Relaxed structures from a DFT study of these cases:
- a 2-atom Zn cluster on Cu(111)
- a single Zn adatom on Cu(111)
- a 3-atom Zn cluster on Cu(111)
- a 4-atom Zn cluster on Cu(111)
- a 5-atom Zn cluster on Cu(111)
- a 6-atom Zn cluster on Cu(111)

They can include metastable forms and reference structures, such as a clean host or a free molecule. Learned potentials proposed many of the starting structures, and made any amorphous part.

A slab (Cu64Zn4), relaxed in PBEsol with the first 32 atoms held:
68
Lattice="10.08 0 0 5.04 8.7295 0 0 0 24.7222" pbc="T T F"
Cu 1.26 0.728 2.002
Cu 3.78 0.728 2.002
Cu 6.3 0.728 2.002
Cu 8.82 0.728 2.002
Cu 2.52 2.91 2.002
Cu 5.04 2.91 2.002
Cu 7.56 2.91 2.002
Cu 10.08 2.91 2.002
Cu 3.78 5.093 2.002
Cu 6.3 5.093 2.002
Cu 8.82 5.093 2.002
Cu 11.34 5.093 2.002
Cu 5.04 7.275 2.002
Cu 7.56 7.275 2.002
Cu 10.08 7.275 2.002
Cu 12.6 7.275 2.002
Cu 2.52 1.455 4.06
Cu 5.04 1.455 4.06
Cu 7.56 1.455 4.06
Cu 10.08 1.455 4.06
Cu 3.78 3.637 4.06
Cu 6.3 3.637 4.06
Cu 8.82 3.637 4.06
Cu 11.34 3.637 4.06
Cu 5.04 5.819 4.06
Cu 7.56 5.819 4.06
Cu 10.08 5.819 4.06
Cu 12.6 5.819 4.06
Cu 6.3 8.002 4.06
Cu 8.82 8.002 4.06
Cu 11.34 8.002 4.06
Cu 13.861 8.002 4.06
Cu 7.565 0.009 6.082
Cu 10.079 0.002 6.1
Cu 3.784 2.182 6.095
Cu 6.302 2.179 6.093
Cu 8.821 2.19 6.107
Cu 11.338 2.191 6.103
Cu 2.524 4.368 6.086
Cu 5.044 4.37 6.091
Cu 7.554 4.369 6.093
Cu 10.078 4.367 6.077
Cu 6.309 6.545 6.092
Cu 8.826 6.548 6.086
Cu 11.345 6.549 6.099
Cu 3.788 6.551 6.066
Cu 7.563 8.728 6.105
Cu 10.085 8.727 6.089
Cu 1.268 0.735 8.125
Cu 3.786 0.732 8.136
Cu 8.829 0.739 8.146
Cu 6.3 0.751 8.133
Cu 2.526 2.901 8.122
Cu 5.041 2.911 8.122
Cu 7.552 2.914 8.125
Cu 3.778 5.073 8.117
Cu 8.786 5.074 8.108
Cu 11.35 5.062 8.115
Cu 5.075 7.288 8.113
Cu 7.568 7.272 8.14
Cu 10.064 7.276 8.133
Cu 12.63 7.295 8.099
Cu 10.079 2.918 8.151
Cu 6.282 5.1 8.152
Zn 9.966 5.656 10.097
Zn 3.936 6.51 10.09
Zn 11.344 8.073 10.109
Zn 12.021 6.006 11.393

A slab (Cu64Zn5), relaxed in r2SCAN+rVV10 with the first 32 atoms held:
69
Lattice="10.0709 0 0 5.0354 8.7217 0 0 0 24.7" pbc="T T F"
Cu 1.259 0.727 2
Cu 3.777 0.727 2
Cu 6.294 0.727 2
Cu 8.812 0.727 2
Cu 2.518 2.907 2
Cu 5.035 2.907 2
Cu 7.553 2.907 2
Cu 10.071 2.907 2
Cu 3.777 5.088 2
Cu 6.294 5.088 2
Cu 8.812 5.088 2
Cu 11.33 5.088 2
Cu 5.035 7.268 2
Cu 7.553 7.268 2
Cu 10.071 7.268 2
Cu 12.589 7.268 2
Cu 2.518 1.454 4.056
Cu 5.035 1.454 4.056
Cu 7.553 1.454 4.056
Cu 10.071 1.454 4.056
Cu 3.777 3.634 4.056
Cu 6.294 3.634 4.056
Cu 8.812 3.634 4.056
Cu 11.33 3.634 4.056
Cu 5.035 5.814 4.056
Cu 7.553 5.814 4.056
Cu 10.071 5.814 4.056
Cu 12.589 5.814 4.056
Cu 6.294 7.995 4.056
Cu 8.812 7.995 4.056
Cu 11.33 7.995 4.056
Cu 13.848 7.995 4.056
Cu 0.004 0 6.084
Cu 2.519 0 6.105
Cu 5.036 0.007 6.075
Cu 7.562 0.02 6.087
Cu 3.784 2.189 6.106
Cu 6.299 2.182 6.087
Cu 8.819 2.193 6.09
Cu 11.328 2.188 6.122
Cu 2.526 4.366 6.083
Cu 5.041 4.361 6.102
Cu 7.558 4.365 6.084
Cu 10.069 4.358 6.088
Cu 3.797 6.536 6.065
Cu 6.301 6.546 6.101
Cu 8.818 6.547 6.086
Cu 11.323 6.535 6.086
Cu 12.613 7.264 8.039
Cu 1.275 0.73 8.15
Cu 3.77 0.741 8.138
Cu 6.258 0.746 8.129
Cu 8.871 0.765 8.116
Cu 2.534 2.909 8.149
Cu 7.551 2.945 8.127
Cu 11.336 5.034 8.113
Cu 3.801 5.071 8.147
Cu 6.298 5.097 8.124
Cu 8.787 5.087 8.125
Cu 5.07 7.273 8.149
Cu 7.561 7.27 8.149
Cu 10.044 7.305 8.129
Cu 5.048 2.915 8.151
Cu 10.067 2.921 8.181
Zn 7.552 1.535 10.082
Zn 10.014 5.784 10.079
Zn 12.585 5.779 10.116
Zn 13.881 8.036 10.117
Zn 11.238 8.056 10.208

A slab (Cu64Zn5), relaxed in r2SCAN+rVV10 with the first 32 atoms held:
69
Lattice="10.0709 0 0 5.0354 8.7217 0 0 0 24.7" pbc="T T F"
Cu 1.259 0.727 2
Cu 3.777 0.727 2
Cu 6.294 0.727 2
Cu 8.812 0.727 2
Cu 2.518 2.907 2
Cu 5.035 2.907 2
Cu 7.553 2.907 2
Cu 10.071 2.907 2
Cu 3.777 5.088 2
Cu 6.294 5.088 2
Cu 8.812 5.088 2
Cu 11.33 5.088 2
Cu 5.035 7.268 2
Cu 7.553 7.268 2
Cu 10.071 7.268 2
Cu 12.589 7.268 2
Cu 2.518 1.454 4.056
Cu 5.035 1.454 4.056
Cu 7.553 1.454 4.056
Cu 10.071 1.454 4.056
Cu 3.777 3.634 4.056
Cu 6.294 3.634 4.056
Cu 8.812 3.634 4.056
Cu 11.33 3.634 4.056
Cu 5.035 5.814 4.056
Cu 7.553 5.814 4.056
Cu 10.071 5.814 4.056
Cu 12.589 5.814 4.056
Cu 6.294 7.995 4.056
Cu 8.812 7.995 4.056
Cu 11.33 7.995 4.056
Cu 13.848 7.995 4.056
Cu 0.005 -0.001 6.102
Cu 2.523 0.004 6.107
Cu 5.042 0 6.101
Cu 7.559 0.018 6.104
Cu 1.277 2.18 6.089
Cu 3.768 2.18 6.088
Cu 6.283 2.177 6.067
Cu 8.834 2.177 6.067
Cu 2.523 4.36 6.096
Cu 5.047 4.361 6.092
Cu 7.559 4.369 6.077
Cu 10.07 4.36 6.093
Cu 3.78 6.543 6.093
Cu 6.298 6.547 6.09
Cu 8.819 6.546 6.09
Cu 11.337 6.542 6.093
Cu 7.56 2.884 8.031
Cu 1.27 0.72 8.146
Cu 3.782 0.72 8.145
Cu 4.992 2.879 8.116
Cu 10.129 2.877 8.118
Cu 3.764 5.112 8.13
Cu 6.315 5.132 8.132
Cu 8.809 5.132 8.133
Cu 11.359 5.111 8.132
Cu 5.042 7.266 8.145
Cu 7.562 7.286 8.141
Cu 10.082 7.268 8.144
Cu 12.597 7.275 8.125
Cu 6.29 0.704 8.156
Cu 8.834 0.703 8.156
Cu 2.525 2.92 8.17
Zn 6.26 2.179 10.124
Zn 8.854 2.173 10.124
Zn 4.986 4.41 10.087
Zn 10.137 4.402 10.088
Zn 7.561 4.482 10.221

A slab (Cu64Zn5), relaxed in r2SCAN+rVV10 with the first 32 atoms held:
69
Lattice="10.0709 0 0 5.0354 8.7217 0 0 0 24.7" pbc="T T F"
Cu 1.259 0.727 2
Cu 3.777 0.727 2
Cu 6.294 0.727 2
Cu 8.812 0.727 2
Cu 2.518 2.907 2
Cu 5.035 2.907 2
Cu 7.553 2.907 2
Cu 10.071 2.907 2
Cu 3.777 5.088 2
Cu 6.294 5.088 2
Cu 8.812 5.088 2
Cu 11.33 5.088 2
Cu 5.035 7.268 2
Cu 7.553 7.268 2
Cu 10.071 7.268 2
Cu 12.589 7.268 2
Cu 2.518 1.454 4.056
Cu 5.035 1.454 4.056
Cu 7.553 1.454 4.056
Cu 10.071 1.454 4.056
Cu 3.777 3.634 4.056
Cu 6.294 3.634 4.056
Cu 8.812 3.634 4.056
Cu 11.33 3.634 4.056
Cu 5.035 5.814 4.056
Cu 7.553 5.814 4.056
Cu 10.071 5.814 4.056
Cu 12.589 5.814 4.056
Cu 6.294 7.995 4.056
Cu 8.812 7.995 4.056
Cu 11.33 7.995 4.056
Cu 13.848 7.995 4.056
Cu 2.514 0.006 6.09
Cu 7.562 0.002 6.074
Cu 10.069 0.006 6.1
Cu 1.269 2.183 6.094
Cu 3.787 2.185 6.091
Cu 6.297 2.184 6.082
Cu 8.82 2.179 6.074
Cu 2.521 4.365 6.107
Cu 5.041 4.357 6.091
Cu 7.557 4.373 6.079
Cu 10.068 4.364 6.101
Cu 3.784 6.538 6.094
Cu 6.291 6.549 6.091
Cu 8.813 6.545 6.108
Cu 11.33 6.55 6.101
Cu 10.067 8.719 6.078
Cu 1.255 0.735 8.141
Cu 3.745 0.719 8.12
Cu 6.285 0.711 8.087
Cu 2.529 2.907 8.143
Cu 7.568 2.934 8.086
Cu 10.11 2.92 8.124
Cu 3.788 5.09 8.145
Cu 6.29 5.13 8.122
Cu 11.339 5.091 8.128
Cu 12.603 7.24 8.123
Cu 5.032 7.279 8.143
Cu 7.548 7.278 8.122
Cu 8.822 0.73 8.157
Cu 5.028 2.919 8.156
Cu 8.818 5.096 8.157
Cu 10.073 7.27 8.155
Zn 4.957 1.342 10.108
Zn 8.887 2.315 10.114
Zn 6.357 3.767 10.109
Zn 12.526 8.599 10.113
Zn 6.921 1.823 11.548

A slab (Cu64Zn5), relaxed in r2SCAN+rVV10 with the first 32 atoms held:
69
Lattice="10.0709 0 0 5.0354 8.7217 0 0 0 24.7" pbc="T T F"
Cu 1.259 0.727 2
Cu 3.777 0.727 2
Cu 6.294 0.727 2
Cu 8.812 0.727 2
Cu 2.518 2.907 2
Cu 5.035 2.907 2
Cu 7.553 2.907 2
Cu 10.071 2.907 2
Cu 3.777 5.088 2
Cu 6.294 5.088 2
Cu 8.812 5.088 2
Cu 11.33 5.088 2
Cu 5.035 7.268 2
Cu 7.553 7.268 2
Cu 10.071 7.268 2
Cu 12.589 7.268 2
Cu 2.518 1.454 4.056
Cu 5.035 1.454 4.056
Cu 7.553 1.454 4.056
Cu 10.071 1.454 4.056
Cu 3.777 3.634 4.056
Cu 6.294 3.634 4.056
Cu 8.812 3.634 4.056
Cu 11.33 3.634 4.056
Cu 5.035 5.814 4.056
Cu 7.553 5.814 4.056
Cu 10.071 5.814 4.056
Cu 12.589 5.814 4.056
Cu 6.294 7.995 4.056
Cu 8.812 7.995 4.056
Cu 11.33 7.995 4.056
Cu 13.848 7.995 4.056
Cu 0.007 0.005 6.112
Cu 2.531 0.015 6.089
Cu 7.565 0.005 6.109
Cu 1.266 2.188 6.092
Cu 3.792 2.187 6.102
Cu 6.298 2.179 6.068
Cu 8.83 2.178 6.078
Cu 2.527 4.369 6.099
Cu 5.04 4.362 6.083
Cu 7.568 4.366 6.073
Cu 10.081 4.363 6.093
Cu 3.787 6.548 6.091
Cu 8.819 6.54 6.084
Cu 11.337 6.55 6.118
Cu 6.3 6.558 6.076
Cu 10.071 8.717 6.101
Cu 1.277 0.742 8.124
Cu 6.293 0.704 8.126
Cu 2.536 2.914 8.123
Cu 7.575 2.896 8.069
Cu 3.773 5.099 8.131
Cu 6.327 5.104 8.074
Cu 8.86 5.095 8.131
Cu 11.354 5.088 8.145
Cu 7.573 7.325 8.105
Cu 8.825 0.738 8.164
Cu 3.8 0.75 8.152
Cu 5.05 2.925 8.16
Cu 10.111 2.901 8.153
Cu 5.037 7.285 8.157
Cu 10.069 7.272 8.169
Cu 12.603 7.272 8.152
Zn 6.403 2.093 10.101
Zn 8.797 3.566 10.115
Zn 5.058 5.707 10.104
Zn 7.822 6.072 10.121
Zn 6.659 4.219 11.325

A slab (Cu64Zn5), relaxed in RPBE with the first 32 atoms held:
69
Lattice="10.3891 0 0 5.1946 8.9972 0 0 0 25.4805" pbc="T T F"
Cu 1.299 0.75 2.063
Cu 3.896 0.75 2.063
Cu 6.493 0.75 2.063
Cu 9.091 0.75 2.063
Cu 2.598 2.999 2.063
Cu 5.194 2.999 2.063
Cu 7.792 2.999 2.063
Cu 10.389 2.999 2.063
Cu 3.896 5.249 2.063
Cu 6.493 5.249 2.063
Cu 9.091 5.249 2.063
Cu 11.688 5.249 2.063
Cu 5.194 7.498 2.063
Cu 7.792 7.498 2.063
Cu 10.389 7.498 2.063
Cu 12.987 7.498 2.063
Cu 2.598 1.5 4.184
Cu 5.194 1.5 4.184
Cu 7.792 1.5 4.184
Cu 10.389 1.5 4.184
Cu 3.896 3.749 4.184
Cu 6.493 3.749 4.184
Cu 9.091 3.749 4.184
Cu 11.688 3.749 4.184
Cu 5.194 5.998 4.184
Cu 7.792 5.998 4.184
Cu 10.389 5.998 4.184
Cu 12.987 5.998 4.184
Cu 6.493 8.248 4.184
Cu 9.091 8.248 4.184
Cu 11.688 8.248 4.184
Cu 14.286 8.248 4.184
Cu 5.191 0.001 6.263
Cu 7.793 0.013 6.28
Cu 6.492 2.243 6.273
Cu 3.897 2.254 6.284
Cu 9.089 2.255 6.275
Cu 11.679 2.253 6.298
Cu 5.191 4.496 6.283
Cu 7.794 4.496 6.277
Cu 10.382 4.495 6.275
Cu 12.984 4.503 6.269
Cu 3.907 6.74 6.256
Cu 9.094 6.75 6.273
Cu 11.676 6.738 6.28
Cu 6.492 6.751 6.283
Cu 7.787 8.992 6.284
Cu 15.578 8.996 6.269
Cu 13.003 7.486 8.305
Cu 1.306 0.748 8.384
Cu 3.879 0.757 8.376
Cu 6.45 0.76 8.385
Cu 9.135 0.777 8.372
Cu 2.6 2.991 8.384
Cu 5.193 3.001 8.385
Cu 7.779 3.023 8.38
Cu 10.379 3.003 8.412
Cu 3.901 5.224 8.392
Cu 9.061 5.244 8.38
Cu 11.684 5.193 8.372
Cu 6.484 5.252 8.361
Cu 5.216 7.502 8.392
Cu 7.788 7.496 8.385
Cu 10.357 7.527 8.385
Zn 7.778 1.598 10.434
Zn 10.295 5.958 10.434
Zn 12.976 5.93 10.468
Zn 14.337 8.286 10.467
Zn 11.544 8.328 10.564

A slab (Cu64Zn5), relaxed in PBEsol with the first 32 atoms held:
69
Lattice="10.08 0 0 5.04 8.7295 0 0 0 24.7222" pbc="T T F"
Cu 1.26 0.728 2.002
Cu 3.78 0.728 2.002
Cu 6.3 0.728 2.002
Cu 8.82 0.728 2.002
Cu 2.52 2.91 2.002
Cu 5.04 2.91 2.002
Cu 7.56 2.91 2.002
Cu 10.08 2.91 2.002
Cu 3.78 5.093 2.002
Cu 6.3 5.093 2.002
Cu 8.82 5.093 2.002
Cu 11.34 5.093 2.002
Cu 5.04 7.275 2.002
Cu 7.56 7.275 2.002
Cu 10.08 7.275 2.002
Cu 12.6 7.275 2.002
Cu 2.52 1.455 4.06
Cu 5.04 1.455 4.06
Cu 7.56 1.455 4.06
Cu 10.08 1.455 4.06
Cu 3.78 3.637 4.06
Cu 6.3 3.637 4.06
Cu 8.82 3.637 4.06
Cu 11.34 3.637 4.06
Cu 5.04 5.819 4.06
Cu 7.56 5.819 4.06
Cu 10.08 5.819 4.06
Cu 12.6 5.819 4.06
Cu 6.3 8.002 4.06
Cu 8.82 8.002 4.06
Cu 11.34 8.002 4.06
Cu 13.861 8.002 4.06
Cu 0.004 0 6.089
Cu 2.522 0 6.11
Cu 5.04 0.007 6.08
Cu 7.568 0.02 6.092
Cu 3.788 2.191 6.111
Cu 6.304 2.184 6.092
Cu 8.827 2.196 6.094
Cu 11.339 2.19 6.127
Cu 2.528 4.37 6.088
Cu 5.046 4.365 6.107
Cu 7.565 4.369 6.089
Cu 10.078 4.362 6.093
Cu 3.801 6.542 6.07
Cu 11.333 6.54 6.091
Cu 6.307 6.552 6.106
Cu 8.826 6.553 6.091
Cu 12.625 7.271 8.045
Cu 3.773 0.742 8.144
Cu 6.264 0.747 8.136
Cu 8.879 0.766 8.122
Cu 7.558 2.948 8.133
Cu 11.347 5.039 8.119
Cu 6.303 5.101 8.13
Cu 8.795 5.092 8.131
Cu 10.053 7.311 8.136
Cu 1.276 0.731 8.156
Cu 2.536 2.912 8.155
Cu 5.053 2.917 8.157
Cu 10.076 2.924 8.188
Cu 3.804 5.076 8.153
Cu 5.075 7.279 8.155
Cu 7.568 7.277 8.155
Zn 7.558 1.536 10.09
Zn 10.023 5.79 10.087
Zn 12.596 5.785 10.124
Zn 13.893 8.043 10.126
Zn 11.248 8.064 10.216

A slab (Cu64Zn5), relaxed in RPBE with the first 32 atoms held:
69
Lattice="10.3891 0 0 5.1946 8.9972 0 0 0 25.4805" pbc="T T F"
Cu 1.299 0.75 2.063
Cu 3.896 0.75 2.063
Cu 6.493 0.75 2.063
Cu 9.091 0.75 2.063
Cu 2.598 2.999 2.063
Cu 5.194 2.999 2.063
Cu 7.792 2.999 2.063
Cu 10.389 2.999 2.063
Cu 3.896 5.249 2.063
Cu 6.493 5.249 2.063
Cu 9.091 5.249 2.063
Cu 11.688 5.249 2.063
Cu 5.194 7.498 2.063
Cu 7.792 7.498 2.063
Cu 10.389 7.498 2.063
Cu 12.987 7.498 2.063
Cu 2.598 1.5 4.184
Cu 5.194 1.5 4.184
Cu 7.792 1.5 4.184
Cu 10.389 1.5 4.184
Cu 3.896 3.749 4.184
Cu 6.493 3.749 4.184
Cu 9.091 3.749 4.184
Cu 11.688 3.749 4.184
Cu 5.194 5.998 4.184
Cu 7.792 5.998 4.184
Cu 10.389 5.998 4.184
Cu 12.987 5.998 4.184
Cu 6.493 8.248 4.184
Cu 9.091 8.248 4.184
Cu 11.688 8.248 4.184
Cu 14.286 8.248 4.184
Cu 2.592 0.006 6.275
Cu 7.795 0.001 6.261
Cu 10.378 0.006 6.284
Cu 6.492 2.249 6.272
Cu 9.091 2.246 6.262
Cu 1.302 2.251 6.278
Cu 3.904 2.252 6.277
Cu 5.196 4.49 6.277
Cu 7.79 4.505 6.265
Cu 10.38 4.496 6.284
Cu 12.983 4.5 6.285
Cu 3.896 6.744 6.278
Cu 6.485 6.749 6.275
Cu 9.086 6.75 6.285
Cu 11.685 6.756 6.284
Cu 10.383 8.995 6.265
Cu 6.477 0.733 8.346
Cu 7.797 3.021 8.345
Cu 3.86 0.741 8.373
Cu 1.288 0.754 8.377
Cu 9.089 0.751 8.414
Cu 2.599 2.998 8.379
Cu 5.183 3.005 8.415
Cu 10.415 3.007 8.375
Cu 3.897 5.247 8.378
Cu 11.688 5.248 8.363
Cu 6.482 5.283 8.373
Cu 9.089 5.256 8.389
Cu 5.185 7.505 8.377
Cu 7.78 7.504 8.359
Cu 10.381 7.494 8.389
Cu 12.992 7.471 8.375
Zn 5.089 1.374 10.455
Zn 9.177 2.392 10.459
Zn 6.549 3.902 10.455
Zn 12.912 8.85 10.46
Zn 7.131 1.879 11.97

A slab (Cu64Zn5), relaxed in PBEsol with the first 32 atoms held:
69
Lattice="10.08 0 0 5.04 8.7295 0 0 0 24.7222" pbc="T T F"
Cu 1.26 0.728 2.002
Cu 3.78 0.728 2.002
Cu 6.3 0.728 2.002
Cu 8.82 0.728 2.002
Cu 2.52 2.91 2.002
Cu 5.04 2.91 2.002
Cu 7.56 2.91 2.002
Cu 10.08 2.91 2.002
Cu 3.78 5.093 2.002
Cu 6.3 5.093 2.002
Cu 8.82 5.093 2.002
Cu 11.34 5.093 2.002
Cu 5.04 7.275 2.002
Cu 7.56 7.275 2.002
Cu 10.08 7.275 2.002
Cu 12.6 7.275 2.002
Cu 2.52 1.455 4.06
Cu 5.04 1.455 4.06
Cu 7.56 1.455 4.06
Cu 10.08 1.455 4.06
Cu 3.78 3.637 4.06
Cu 6.3 3.637 4.06
Cu 8.82 3.637 4.06
Cu 11.34 3.637 4.06
Cu 5.04 5.819 4.06
Cu 7.56 5.819 4.06
Cu 10.08 5.819 4.06
Cu 12.6 5.819 4.06
Cu 6.3 8.002 4.06
Cu 8.82 8.002 4.06
Cu 11.34 8.002 4.06
Cu 13.861 8.002 4.06
Cu 2.517 0.006 6.095
Cu 7.569 0.002 6.079
Cu 10.078 0.006 6.105
Cu 1.27 2.185 6.099
Cu 3.79 2.187 6.096
Cu 6.303 2.186 6.087
Cu 8.828 2.181 6.079
Cu 2.523 4.369 6.112
Cu 5.046 4.361 6.096
Cu 7.564 4.377 6.084
Cu 10.077 4.368 6.106
Cu 3.788 6.544 6.099
Cu 6.297 6.555 6.096
Cu 8.821 6.551 6.113
Cu 11.34 6.556 6.106
Cu 10.077 8.727 6.083
Cu 1.256 0.736 8.147
Cu 3.748 0.72 8.126
Cu 6.29 0.712 8.093
Cu 2.531 2.91 8.149
Cu 7.575 2.936 8.092
Cu 10.119 2.923 8.13
Cu 6.296 5.135 8.128
Cu 11.349 5.095 8.134
Cu 12.615 7.247 8.129
Cu 5.037 7.286 8.149
Cu 7.555 7.284 8.129
Cu 8.83 0.73 8.163
Cu 5.032 2.922 8.162
Cu 3.792 5.094 8.151
Cu 8.826 5.101 8.163
Cu 10.082 7.276 8.161
Zn 4.961 1.344 10.116
Zn 8.896 2.317 10.122
Zn 6.363 3.77 10.117
Zn 12.537 8.607 10.121
Zn 6.927 1.825 11.557

A slab (Cu64Zn6), relaxed in r2SCAN+rVV10 with the first 32 atoms held:
70
Lattice="10.0709 0 0 5.0354 8.7217 0 0 0 24.7" pbc="T T F"
Cu 1.259 0.727 2
Cu 3.777 0.727 2
Cu 6.294 0.727 2
Cu 8.812 0.727 2
Cu 2.518 2.907 2
Cu 5.035 2.907 2
Cu 7.553 2.907 2
Cu 10.071 2.907 2
Cu 3.777 5.088 2
Cu 6.294 5.088 2
Cu 8.812 5.088 2
Cu 11.33 5.088 2
Cu 5.035 7.268 2
Cu 7.553 7.268 2
Cu 10.071 7.268 2
Cu 12.589 7.268 2
Cu 2.518 1.454 4.056
Cu 5.035 1.454 4.056
Cu 7.553 1.454 4.056
Cu 10.071 1.454 4.056
Cu 3.777 3.634 4.056
Cu 6.294 3.634 4.056
Cu 8.812 3.634 4.056
Cu 11.33 3.634 4.056
Cu 5.035 5.814 4.056
Cu 7.553 5.814 4.056
Cu 10.071 5.814 4.056
Cu 12.589 5.814 4.056
Cu 6.294 7.995 4.056
Cu 8.812 7.995 4.056
Cu 11.33 7.995 4.056
Cu 13.848 7.995 4.056
Cu 0.013 0.007 6.078
Cu 2.53 0.027 6.08
Cu 5.047 0.006 6.079
Cu 1.268 2.193 6.093
Cu 3.792 2.193 6.093
Cu 6.298 2.191 6.114
Cu 8.833 2.192 6.114
Cu 2.53 4.367 6.087
Cu 5.044 4.362 6.092
Cu 7.566 4.367 6.078
Cu 10.087 4.362 6.093
Cu 3.782 6.547 6.092
Cu 6.289 6.537 6.081
Cu 8.843 6.537 6.08
Cu 11.35 6.547 6.093
Cu 12.601 8.719 6.114
Cu 7.569 7.276 8.04
Cu 6.324 0.743 8.146
Cu 8.813 0.743 8.146
Cu 1.225 0.754 8.124
Cu 3.842 0.755 8.126
Cu 2.533 2.938 8.132
Cu 7.568 2.899 8.146
Cu 6.317 5.043 8.124
Cu 8.819 5.043 8.124
Cu 3.771 5.084 8.13
Cu 11.364 5.084 8.132
Cu 5.009 7.309 8.124
Cu 10.129 7.31 8.125
Cu 5.043 2.92 8.182
Cu 10.093 2.919 8.183
Cu 12.604 7.267 8.182
Zn 2.531 1.503 10.076
Zn 5.012 5.799 10.075
Zn 10.121 5.8 10.076
Zn 7.568 5.741 10.186
Zn 6.239 8.043 10.186
Zn 8.899 8.044 10.187

A slab (Cu64Zn6), relaxed in r2SCAN+rVV10 with the first 32 atoms held:
70
Lattice="10.0709 0 0 5.0354 8.7217 0 0 0 24.7" pbc="T T F"
Cu 1.259 0.727 2
Cu 3.777 0.727 2
Cu 6.294 0.727 2
Cu 8.812 0.727 2
Cu 2.518 2.907 2
Cu 5.035 2.907 2
Cu 7.553 2.907 2
Cu 10.071 2.907 2
Cu 3.777 5.088 2
Cu 6.294 5.088 2
Cu 8.812 5.088 2
Cu 11.33 5.088 2
Cu 5.035 7.268 2
Cu 7.553 7.268 2
Cu 10.071 7.268 2
Cu 12.589 7.268 2
Cu 2.518 1.454 4.056
Cu 5.035 1.454 4.056
Cu 7.553 1.454 4.056
Cu 10.071 1.454 4.056
Cu 3.777 3.634 4.056
Cu 6.294 3.634 4.056
Cu 8.812 3.634 4.056
Cu 11.33 3.634 4.056
Cu 5.035 5.814 4.056
Cu 7.553 5.814 4.056
Cu 10.071 5.814 4.056
Cu 12.589 5.814 4.056
Cu 6.294 7.995 4.056
Cu 8.812 7.995 4.056
Cu 11.33 7.995 4.056
Cu 13.848 7.995 4.056
Cu 0.013 0.005 6.097
Cu 2.529 0.006 6.096
Cu 5.041 0.014 6.093
Cu 7.572 0.015 6.094
Cu 1.272 2.198 6.095
Cu 3.792 2.177 6.093
Cu 6.307 2.187 6.105
Cu 8.821 2.177 6.093
Cu 2.545 4.359 6.073
Cu 5.058 4.369 6.094
Cu 7.555 4.369 6.093
Cu 10.069 4.359 6.073
Cu 3.779 6.542 6.096
Cu 6.306 6.549 6.097
Cu 8.834 6.542 6.095
Cu 11.342 6.564 6.073
Cu 11.345 5.096 8.032
Cu 1.274 0.713 8.136
Cu 6.309 0.751 8.141
Cu 2.583 2.897 8.131
Cu 5.065 2.906 8.141
Cu 7.554 2.907 8.141
Cu 10.036 2.897 8.131
Cu 3.832 5.061 8.131
Cu 8.787 5.061 8.13
Cu 5.07 7.287 8.136
Cu 7.549 7.287 8.136
Cu 10.096 7.328 8.131
Cu 12.594 7.328 8.131
Cu 3.785 0.731 8.173
Cu 8.834 0.731 8.172
Cu 6.31 5.103 8.172
Zn 1.274 2.147 10.084
Zn 3.827 6.57 10.085
Zn 8.792 6.57 10.084
Zn 2.6 4.329 10.198
Zn 10.014 4.328 10.198
Zn 11.344 6.628 10.198

A slab (Cu64Zn6), relaxed in r2SCAN+rVV10 with the first 32 atoms held:
70
Lattice="10.0709 0 0 5.0354 8.7217 0 0 0 24.7" pbc="T T F"
Cu 1.259 0.727 2
Cu 3.777 0.727 2
Cu 6.294 0.727 2
Cu 8.812 0.727 2
Cu 2.518 2.907 2
Cu 5.035 2.907 2
Cu 7.553 2.907 2
Cu 10.071 2.907 2
Cu 3.777 5.088 2
Cu 6.294 5.088 2
Cu 8.812 5.088 2
Cu 11.33 5.088 2
Cu 5.035 7.268 2
Cu 7.553 7.268 2
Cu 10.071 7.268 2
Cu 12.589 7.268 2
Cu 2.518 1.454 4.056
Cu 5.035 1.454 4.056
Cu 7.553 1.454 4.056
Cu 10.071 1.454 4.056
Cu 3.777 3.634 4.056
Cu 6.294 3.634 4.056
Cu 8.812 3.634 4.056
Cu 11.33 3.634 4.056
Cu 5.035 5.814 4.056
Cu 7.553 5.814 4.056
Cu 10.071 5.814 4.056
Cu 12.589 5.814 4.056
Cu 6.294 7.995 4.056
Cu 8.812 7.995 4.056
Cu 11.33 7.995 4.056
Cu 13.848 7.995 4.056
Cu 12.591 8.707 6.046
Cu 2.52 0.021 6.118
Cu 1.264 2.183 6.107
Cu 3.776 2.183 6.107
Cu 6.287 2.183 6.077
Cu 8.824 2.183 6.078
Cu 2.52 4.364 6.122
Cu 5.044 4.355 6.092
Cu 7.555 4.371 6.072
Cu 10.068 4.355 6.092
Cu 3.795 6.534 6.1
Cu 11.317 6.534 6.099
Cu 6.296 6.555 6.098
Cu 8.815 6.555 6.098
Cu 5.049 8.721 6.082
Cu 10.062 8.721 6.081
Cu 6.309 0.694 8.06
Cu 8.803 0.694 8.061
Cu 7.557 2.918 8.08
Cu 6.293 5.139 8.114
Cu 8.82 5.139 8.114
Cu 12.592 7.211 8.105
Cu 7.557 7.295 8.126
Cu 1.261 0.734 8.195
Cu 3.783 0.734 8.194
Cu 2.522 2.905 8.16
Cu 5.012 2.921 8.16
Cu 10.103 2.921 8.16
Cu 3.791 5.083 8.162
Cu 11.323 5.083 8.161
Cu 5.035 7.282 8.174
Cu 10.079 7.281 8.171
Zn 5.301 1.392 10.14
Zn 9.814 1.389 10.14
Zn 6.23 3.817 10.12
Zn 8.887 3.816 10.121
Zn 12.59 8.603 10.073
Zn 7.558 2.025 11.293
